DFT results

| crystal | space group | theory | result |
|---|---|---|---|
| RbOsCl6 | R-3 | r2SCANh | calculated band-gap energy 2.2 eV |
| BiSnO2I | Cmcm | hybrid DFT (HSE06) | heat of formation -1.0 eV/atom |